First-principles data

## MnFe5Ir2 in P4/mmm
r2SCAN results
energy of the FM state above the lowest magnetic order (collinear or noncollinear): 8 meV per magnetic atom

## Mn8CoNiPt6 in Fmm2
r2SCAN results
energy of the FM state above the lowest magnetic order (collinear or noncollinear): 45 meV per magnetic atom

## Fe2GaB2 in I41/amd
r2SCAN results
energy of the FM state above the lowest magnetic order (collinear or noncollinear): 0.0 meV per magnetic atom